According to DFT (PBE), ordered InP$_{0.5}$As$_{0.5}$ [R3m] has a bulk elastic modulus of 53 GPa. At the optB86b-vdW level, C40 moly disilicide (remark: doubtful: the gap is so narrow that the bands may be crossed or inverted) shows a calculated smallest valence-to-conduction band gap at the same k-point of 0.533 eV. According to GFN1-xTB (tight binding), SiC$_{7}$ [P$\bar{4}$3m] (+0.8% biaxial strain in the (001) plane) (remark: without LO-TO splitting) has an ω$_{max}$(Γ) of 1212 cm-1. According to PBE0@PBE, Mg$_{2}$GaAl$_{3}$O$_{8}$ (magnesium gallium aluminum oxide) [Cm] (+1.5% uniaxial strain along [010]) has a calculated smallest valence-to-conduction band gap at the same k-point of 5.806 eV. At the r2SCAN meta-GGA level, Cs$_{2}$CaV$_{4}$O$_{12}$ (cesium calcium vanadium oxide) [P4/mmm] shows a largest on-site spin moment of 0.000 μB. At the DFT (PBEsol) level, SbRuO3 [R3c, #161] shows an average DOS within approximately ±0.2 eV of the Fermi level of 0.461 states/eV per atom. At the PET-OMat-S (machine-learned potential) level, Ti$_{5}$C$_{2}$N$_{3}$ [C2/m] shows an average volume per atom of 9.8 A^3/atom. According to MACE-MPA-0 (machine-learned potential), CaHfPd$_{7}$Hg$_{3}$ intermetallic [Pm] has a bulk elastic modulus of 64 GPa. According to DFT (PBE), rhombohedral dichromium triselenide [R$\bar{3}$] (-1.2% biaxial strain in the (0001) plane) (remark: doubtful) has an average DOS within approximately ±0.2 eV of the Fermi level of 0.162 states/eV per atom and a spin polarisation near the Fermi level of 99.26 %. At the DFT (PBEsol) level, ZrWSi (zirconium tungsten silicide) [P$\bar{6}$2m] shows an average DOS within approximately ±0.2 eV of the Fermi level of 0.963 states/eV per atom. According to DFT (PBE), ordered Sc$_{0.5}$Al$_{0.5}$N [P3m1] (-1.5% biaxial strain in the (0001) plane) has a relative change in the (0001) interplanar spacing of 1.723 %. At the DFT (PBE) level, ordered Ge$_{1.5}$Si$_{1.5}$N$_{4}$ [C2] (+3.6% uniaxial strain along [100], other dimensions held) shows an electron effective mass of 0.31 m0. At the rev-vdW-DF2 level, VSiCSn [P3m1] shows a formation enthalpy of 0.73 eV atom⁻¹. At the DFT (PBE) level, ordered Cd$_{0.5}$Hg$_{0.5}$S [P3m1] shows a bulk elastic modulus of 52 GPa. At the GFN1-xTB (tight binding) level, SnC$_{5}$Si$_{2}$ [P3m1] shows a lowest optical-branch frequency at the BZ center (negative for an imaginary mode) of 70.59 cm-1. According to r2SCAN meta-GGA, HfSn$_{2}$O$_{6}$ (hafnium tin oxide) [P$\bar{3}$m1] (remark: doubtful: it includes the strain energy of another functional's geometry) has a formation enthalpy of -2.39 eV atom⁻¹. At the PBE+U level, NiV2P2O10 [P21/c] shows a formation enthalpy of -2.48 eV atom⁻¹. At the MACE-MPA-0 (machine-learned potential) level, beryllium selenate [I$\bar{4}$] shows a formation enthalpy of -1.48 eV atom⁻¹. In experiments on BeSeO4 (phase not stated), the formation enthalpy is -890.36 kJ/mol (298.15 K). According to HSEsol, cubic perovskite calcium titanium oxide (+2% biaxial strain in the (001) plane, other dimensions held) has a calculated band-gap energy of 3.17 eV. Experiment gives unstrained CaTiO3 (Pnma) a band gap of 3.5 eV (powder). According to DFT (PBE), Zn$_{2}$GeSiN$_{4}$ [Pc] (+1% biaxial strain in the (100) plane, other dimensions held) has an electron effective mass of 0.24 m0. At the DFT (PBEsol) level, Fe6NiPt [P4/mmm] shows a formation enthalpy of 0.01 eV atom⁻¹. According to DFT (PBE), MgPb2S2Se [Immm] (-2.4% biaxial strain in the (001) plane) (remark: doubtful) has an average high-frequency dielectric constant of 11.99 and a long-wavelength index of refraction (isotropic average) of 3.463. At the PET-MAD-S 1.6 (machine-learned potential) level, W$_{2}$TiGeSi$_{5}$ [I4mm] shows a lowest optical-branch frequency at the BZ center (negative for an imaginary mode) of 106.2 cm-1. At the DFT-LDA level, RuNb$_{2}$WC$_{4}$ (ruthenium niobium tungsten carbide) [Pmm2] shows an average DOS within approximately ±0.2 eV of the Fermi level of 0.415 states/eV per atom. At the DFT-LDA level, Au3Cu3Bi2 [Amm2] shows a mass per unit volume of 13.99 g cm⁻³, a mean distance to the closest neighbouring atom of 2.659 Å, a cell parameter a of 4.172 Å, a cell parameter along the b axis of 5.614 Å, a lattice parameter c of 12.15 Å and an average Bi-site bond length (12 nearest neighbors) of 3.102 Å. At the r2SCAN meta-GGA level, ordered Hf$_{0.5}$Ti$_{0.5}$O$_{2}$ [P2$_{1}$] (+1% uniaxial strain along [001]) shows a longest O–X distance (X = first-shell neighbor) of 2.228 Å and a mean transverse normal strain of -0.195 %. At the DFT (PBEsol) level, Li2PdIn [F-43m] (+2.25% uniaxial strain along [111], other dimensions held) shows an average DOS within approximately ±0.2 eV of the Fermi level of 0.374 states/eV per atom, an average Fermi velocity of 8.773 10⁵ m/s, an energy difference ΔE with respect to the unstrained lattice of 2.557 meV/atom and an applied uniaxial stress (σ > 0 for tension) of 2.567 GPa. At the DFT (PBE) level, VNbSe$_{4}$ (vanadium niobium selenide) [Pmma] shows a mass per unit volume of 3.408 g cm⁻³, a mean distance to the closest neighbouring atom of 2.416 Å, a cell parameter a of 7.925 Å, a cell parameter along the b axis of 5.064 Å, a lattice parameter c of 11.16 Å and an avg. 1NN shell distance (Se site) of 2.480 Å. At the PET-MAD-S 1.6+D3(BJ) (machine-learned potential) level, Sr2SeSO2 [Cc] (+2% biaxial strain in the (001) plane) shows an average volume per atom of 21.7 A^3/atom. According to DFT (PBEsol), Si3Sb4 [P63/m] (remark: doubtful) has an average DOS within approximately ±0.4 eV of the Fermi level of 0.279 states/eV per atom. At the DFT (PBEsol) level, Fe$_{2}$CoPdNi$_{4}$ intermetallic [Pmmm] (-2.25% uniaxial strain along [010], other dimensions held) shows a mean distance to the closest neighbouring atom of 2.461 Å, a minimum distance from Ni to its nearest neighbors of 2.449 Å and a longest Ni–X distance (X = first-shell neighbor) of 2.533 Å. At the HSE06@PBE level, Ba3CaH8 [Pm-3m] shows a calculated smallest valence-to-conduction band gap at the same k-point of 1.357 eV.